Simulation summary

Formula & Space group & Case & Method & Remark & low-frequency dielectric constant \\
\hline
tetragonal LiAgGa2Te4 & I-4 & - & r2SCAN meta-GGA & - & 10.4 \\
LiZrIrSi & F-43m & - & DFT (PBEsol) & - & 28.1 \\
tetragonal LiKMoO4 & I-4 & - & r2SCAN meta-GGA & - & 4.9 \\
tetragonal In3AlP4 & I-42m & -2.4% biaxial strain in the (100) plane & DFT (PBEsol) & doubtful & 12.8 \\